Within r2SCAN+SOC, the CuIr$_{8}$ (100) surface in #139 (16.2 Å thin film) is found to have a mean density of states in a window of roughly ±0.2 eV centred on E$_{F}$ of 1.156 states/eV per atom. hexagonal Br3CsMg in P6_3/mmc was studied in DFT-HSE06, where its atomic volume equals 34.2 Å^3/atom. Within DFT-r2SCAN, neutral $\mathrm{Va_{Sn}}$ (site 2 of 2) in ordered Sn$_{0.8}$Ge$_{0.2}$Te in #12 (cell size N$_{atoms}$ = 30) is found to have an average outward displacement of the defect's nearest neighbors of -0.001 Å and a largest displacement of a host atom of 0.302 Å. IrZrAs in #187 was studied in DFT-r2SCAN, where its formation enthalpy equals -0.93 eV atom⁻¹. A (110)-oriented film of GaZnPdRh (~8 Å thick) was studied in DFT-HSE06 (remark: doubtful), where its mean density of states in a window of roughly ±0.2 eV centred on E$_{F}$ equals 0.297 states/eV per atom. Within r2SCAN-L, $\mathrm{In_{Ge}}$ in ordered BeGeP$_{0.5}$As$_{1.5}$ in #5 (doped with 25% indium) is found to have a calculated largest spacing between adjacent energy levels near the Fermi level of 0.540 eV and a calculated highest occupied to lowest unoccupied eigenvalue gap of 0.000 eV. the InPdZr$_{6}$ (100) surface in #139 (6.6 Å thin film) was studied in DFT-PBEsol, where its mean density of states in a window of roughly ±0.2 eV centred on E$_{F}$ equals 1.589 states/eV per atom. W substituting for V in TaVSi2As2 in P4mm (1 in 4) was studied in DFT-HSE06, where its mean density of states in a window of roughly ±0.4 eV centred on E$_{F}$ equals 0.181 states/eV per atom. Within MEAM (force field), the NiPt$_{8}$ (001) surface in #139 (5.8 Å thin film) is found to have a surface energy per unit area of 2.22 J/m². Within DFT-PBEsol, the Ga$_{2}$Fe$_{3}$Nb (10$\bar{1}$0) surface in #164 (7.1 Å thin film) is found to have a net spin moment of 0.57 μB/atom. Within r2SCAN+SOC, the In$_{3}$PtSc$_{4}$ (110) surface in #123 (11.4 Å thin film) (remark: doubtful: it includes the strain energy of another functional's geometry) is found to have a surface energy per unit area of 1.04 J/m². Neutral $\mathrm{H_{i}}$ in ZnNi$_{6}$Mn in #187 (cell size N$_{atoms}$ = 24) was studied in DFT-PBEsol, where its mean density of states in a window of roughly ±0.4 eV centred on E$_{F}$ equals 1.081 states/eV per atom, its spin polarisation near the Fermi level equals -11.64 %, its total magnetic moment per cell equals 16.23 μ_B and its largest atomic spin magnetic moment equals 3.009 μ_B. Within MS0, HgCu$_{2}$SiS$_{2}$Te$_{2}$ in #42 (remark: doubtful: it includes the strain energy of another functional's geometry) is found to have a formation enthalpy of -0.21 eV atom⁻¹. Within DFT (LDA), the Cu$_{4}$ScP$_{2}$ (11$\bar{2}$0) surface in #166 (3.9 Å thin film) is found to have an electron work function of 4.67 eV. Within PET-MAD-S 1.6 (machine-learned potential), AlTlFr$_{2}$F$_{6}$ in #225 (remark: without LO-TO splitting) is found to have a highest-frequency Γ mode without LO–TO splitting of 510 1/cm. Bi$_{2}$AuCa in #129 was studied in DFT (LDA), where its mean density of states in a window of roughly ±0.2 eV centred on E$_{F}$ equals 0.528 states/eV per atom. Within r2SCAN+SOC, neutral $\mathrm{B_{i}}$ in Al$_{12}$RhRu in #38 (28-atom supercell, elemental reference states) is found to have a formation energy E$_{f}$ of 1.27 eV. Within optB88-vdW, neutral $\mathrm{Va_{Ga}}$ (site 5 of 5) in ordered Ga$_{2.5}$Al$_{0.5}$N$_{2}$As in #8 (36-atom supercell, elemental reference states) (remark: doubtful: it includes the strain energy of another functional's geometry) is found to have a formation energy E$_{f}$ of 3.14 eV. Within DFT-r2SCAN, $\mathrm{Eu_{Gd}}$ in CuGdO$_{2}$ in #194 (1 out of 8) is found to have a total magnetic moment per cell of 55 μ_B and a largest atomic spin magnetic moment of 6.741 μ_B. ordered BeGeP$_{1.5}$Sb$_{0.5}$ in #5 was studied in r2SCAN-L, where its formation enthalpy equals -0.20 eV atom⁻¹. The (10-10) surface of Sr2CdO3 in P-3m1 (12.3 Å film) was studied in MS-B86bl, where its calculated band-gap energy equals 1.73 eV. Within HISS, the TbLiSe$_{2}$ (11$\bar{2}$0) surface in #166 (4.0 Å thin film) is found to have a conduction band minimum below the vacuum level of 2.45 eV. The (110) surface of MgY2F8 in C2/m (11.0 Å film) was studied in HISS, where its E$_{vac}$ − E$_{VBM}$ equals 10.35 eV. Within LAK, neutral $\mathrm{Va_{Se}}$ (next to 1 Sn and 2 Ti) in a sheet of SnTi$_{2}$ZrSe$_{8}$ (cell size N$_{atoms}$ = 24) (remark: doubtful) is found to have an E$_{vac}$ − E$_{VBM}$ of 5.76 eV. A neutral Zn vacancy in HgZn2SeTe2 in I-4m2 (30-atom cell, from the pure elements) was studied in DFT (LDA) (remark: doubtful: it includes the strain energy of another functional's geometry), where its formation energy E$_{f}$ equals 2.22 eV. Within DFT-PBEsol, Se substituting for Cl (site 1 of 2) in Cs4AuHCl2 in P2/m (1 in 8) is found to have a total magnetic moment per cell of 1 μ_B and a largest atomic spin magnetic moment of 0.490 μ_B. the InCuAuPt (100) surface in #119 (9.9 Å thin film) was studied in DFT-HSE06, where its electron work function equals 4.32 eV. Within BEEF-vdW, Nb$_{5}$S$_{2}$ in #139 is found to have a mean density of states in a window of roughly ±0.4 eV centred on E$_{F}$ of 0.715 states/eV per atom. ZnNiCaSr in #160 was studied in DFT-r2SCAN, where its mean density of states in a window of roughly ±0.4 eV centred on E$_{F}$ equals 0.657 states/eV per atom. Within DFT-r2SCAN, $\mathrm{Sn_{Pt}}$ in Cu$_{3}$Pt in #221 (1 out of 8) is found to have a mean density of states in a window of roughly ±0.4 eV centred on E$_{F}$ of 0.283 states/eV per atom. Au$_{3}$CuIr$_{4}$Ba$_{8}$ in #160 was studied in optPBE-vdW (remark: doubtful: it includes the strain energy of another functional's geometry), where its energy relative to the composition-weighted average of Ba$_{2}$IrCu and Ba$_{2}$IrAu in their R3m forms equals -1.086 meV per atom. Al substituting for Fe in hexagonal FeGe in P6/mmm (1 in 18) was studied in DFT-HSE06, where its mean density of states in a window of roughly ±0.4 eV centred on E$_{F}$ equals 0.318 states/eV per atom, its spin polarisation near the Fermi level equals 0.14 %, its total magnetic moment per cell equals 40.43 μ_B and its largest atomic spin magnetic moment equals 2.698 μ_B.